crystal & system & theory & remark & standard reduction potential vs. SHE [V] \\
\hline
one-electron reduction of [WO$_{2}$F(OH)(H$_{2}$O)$_{2}$] to [WOF(OH)$_{2}$(H$_{2}$O)$_{2}$] in water with uptake of one H⁺ & - & r2SCAN-D4/SMD//B3LYP-D4 with 12 explicit outer waters & the method's mean absolute error on like measurements is 0.30 V & -0.64 \\
one-electron reduction of [WO$_{2}$Cl(OH)(H$_{2}$O)$_{2}$] to [WOCl(OH)$_{2}$(H$_{2}$O)$_{2}$] in water with uptake of one H⁺ & - & ωB97M-V/C-PCM//B3LYP-D4 with no outer waters & the same calculation in ωB97M-V/SMD missed its lab check & -0.18 \\
the aqueous half-reaction [Cu(C5H7O2)2(H2O)2] + e⁻ ⇌ [Cu(C5H7O2)2]⁻ + 2 H2O & ligand, in any protonation state: acetylacetonate & LC-ωPBE-D3(BJ)/SMD//B3LYP-D4 with no outer waters and a literature proton hydration energy & the same calculation in ωB97M-V/SMD missed its lab check; the method's mean absolute error on like measurements is 0.44 V & -0.19 \\
reduction half-reaction [TiCl$_{3}$(H$_{2}$O)$_{3}$]⁺ + e⁻ → [TiCl$_{3}$(H$_{2}$O)$_{3}$] in water & - & ωB97M-V/SMD//B3LYP-D4 with no outer waters and a literature proton hydration energy & this method missed its lab check; the method's mean absolute error on like measurements is 0.49 V & 1.21 \\
electrode reaction [Ni(NH$_{3}$)$_{3}$(H$_{2}$O)$_{3}$]³⁺ + e⁻ ⇄ [Ni(NH$_{3}$)$_{3}$(H$_{2}$O)$_{3}$]²⁺ (aqueous) & - & r2SCAN-D4/SMD//B3LYP-D4 with no outer waters and a literature proton hydration energy & the same calculation in ωB97M-V/SMD missed its lab check; the method's mean absolute error on like measurements is 0.26 V & 1.74 \\
electrode reaction [PtCl(OH)$_{4}$(H$_{2}$O)]⁻ + 2 H⁺ + 2 e⁻ = [PtCl(OH)$_{2}$(H$_{2}$O)]⁻ + 2 H$_{2}$O in water & - & PBE0-D3(BJ)/SMD//B3LYP-D4 with no outer waters & the same calculation in ωB97M-V/SMD missed its lab check; the method's mean absolute error on like measurements is 0.38 V & 1.02 \\
the aqueous half-reaction [TiCl(OH)3(H2O)2] + H⁺ + e⁻ ⇌ [TiCl(OH)2(H2O)3] & - & ωB97M-V/C-PCM//B3LYP-D4 with no outer waters & the same calculation in ωB97M-V/SMD missed its lab check & -0.14 \\
aqueous half-reaction [VO2F2]⁻ + H2O + e⁻ ⇌ [VOF2(OH)2]²⁻ & - & ωB97M-V/SMD//B3LYP-D4 with 12 explicit outer waters & the method's mean absolute error on like measurements is 0.19 V & 0.59 \\
electrode reaction [Ni(NH$_{3}$)(H$_{2}$O)$_{5}$]³⁺ + e⁻ ⇄ [Ni(NH$_{3}$)(H$_{2}$O)$_{5}$]²⁺ (aqueous) & - & r2SCAN-D4/SMD//B3LYP-D4 with no outer waters and a literature proton hydration energy & the same calculation in ωB97M-V/SMD missed its lab check; the method's mean absolute error on like measurements is 0.26 V & 2.53 \\
aqueous half-reaction [TiOCl$_{2}$(OH)(H$_{2}$O)$_{2}$]⁻ + H⁺ + e⁻ → [TiCl$_{2}$(OH)$_{2}$(H$_{2}$O)$_{2}$]⁻ & - & ωB97M-V/SMD//B3LYP-D4 with no outer waters & this method missed its lab check; the method's mean absolute error on like measurements is 0.49 V & -0.08 \\
half-cell reaction [Cu(C$_{2}$H$_{3}$O$_{3}$)(H$_{2}$O)$_{4}$]⁺(aq) + e⁻ ⇌ [Cu(C$_{2}$H$_{3}$O$_{3}$)(H$_{2}$O)](aq) + 3 H$_{2}$O in water & ligand, in any protonation state: glycolate & PBE0-D3(BJ)/SMD//B3LYP-D4 with 12 explicit outer waters & the method's mean absolute error on like measurements is 0.19 V & 0.16 \\
aqueous [Ru(C$_{6}$H$_{5}$O$_{7}$)(H$_{2}$O)$_{3}$] + e⁻ = [Ru(C$_{6}$H$_{5}$O$_{7}$)(H$_{2}$O)$_{3}$]⁻ & ligand, in any protonation state: citrate & ωB97M-V/SMD//B3LYP-D4 with 12 explicit outer waters & the method's mean absolute error on like measurements is 0.19 V; a structure keeps a stray imaginary mode & -0.18 \\
[MoO$_{2}$F(OH)(H$_{2}$O)$_{2}$](aq) + e⁻ ⇌ [MoOF(OH)$_{3}$(H$_{2}$O)]⁻(aq) & - & PBE0-D3(BJ)/SMD//B3LYP-D4 with 12 explicit outer waters & the method's mean absolute error on like measurements is 0.19 V & -0.07 \\
electrode reaction [GeF$_{3}$(OH)$_{2}$]⁻ + 2 H⁺ + 2 e⁻ = [GeF$_{3}$]⁻ + 2 H$_{2}$O in water & - & PBE0-D3(BJ)/SMD//B3LYP-D4 with no outer waters & the same calculation in ωB97M-V/SMD missed its lab check; the method's mean absolute error on like measurements is 0.38 V & -0.05 \\
one-electron reduction of [WOF(OH)$_{2}$(H$_{2}$O)$_{2}$] to [WF(OH)$_{3}$(H$_{2}$O)$_{2}$] in water with uptake of one H⁺ & - & ωB97M-V/C-PCM//B3LYP-D4 with no outer waters & the same calculation in ωB97M-V/SMD missed its lab check & -0.87 \\
the aqueous half-reaction [MoOF(OH)3(H2O)]⁻ + e⁻ ⇌ [MoF(OH)5]²⁻ & - & r2SCAN-D4/SMD//B3LYP-D4 with no outer waters and a literature proton hydration energy & the same calculation in ωB97M-V/SMD missed its lab check; the method's mean absolute error on like measurements is 0.26 V & -1.63 \\
aqueous half-reaction [WO3F(OH)]²⁻ + H2O + e⁻ ⇌ [WO2F(OH)3]³⁻ & - & PBE0-D3(BJ)/SMD//B3LYP-D4 with no outer waters and a literature proton hydration energy & the same calculation in ωB97M-V/SMD missed its lab check; the method's mean absolute error on like measurements is 0.38 V & -2.56 \\
aqueous half-reaction [CuF4(H2O)2]⁻ + e⁻ ⇌ [CuF4(H2O)]²⁻ + H2O & - & r2SCAN-D4/SMD//B3LYP-D4 with 12 explicit outer waters & the method's mean absolute error on like measurements is 0.30 V & 1.61 \\
the aqueous half-reaction [Cu(C6H5O)(H2O)5]⁺ + e⁻ ⇌ [Cu(C6H5O)(H2O)2] + 3 H2O & ligand, in any protonation state: phenolate & r2SCAN-D4/SMD//B3LYP-D4 with 12 explicit outer waters & the method's mean absolute error on like measurements is 0.30 V & -0.07 \\
aqueous reduction [WO$_{2}$F$_{3}$(OH)]²⁻ + H⁺ + e⁻ → [WOF$_{3}$(OH)$_{2}$]²⁻ & - & PBE0-D3(BJ)/SMD//B3LYP-D4 with no outer waters & the same calculation in ωB97M-V/SMD missed its lab check; the method's mean absolute error on like measurements is 0.38 V & -0.59 \\
electrode reaction [Mn(NH$_{3}$)$_{5}$(H$_{2}$O)]³⁺ + e⁻ ⇄ [Mn(NH$_{3}$)$_{5}$(H$_{2}$O)]²⁺ (aqueous) & - & ωB97M-V/SMD//B3LYP-D4 with 12 explicit outer waters & the method's mean absolute error on like measurements is 0.19 V & 0.88 \\
one-electron reduction of aqueous [TiF(OH)$_{4}$]⁻, with uptake of H$_{2}$O and one H⁺, to [TiF(OH)$_{3}$(H$_{2}$O)$_{2}$]⁻ & - & r2SCAN-D4/SMD//B3LYP-D4 with no outer waters & the same calculation in ωB97M-V/SMD missed its lab check; the method's mean absolute error on like measurements is 0.26 V & -1.21 \\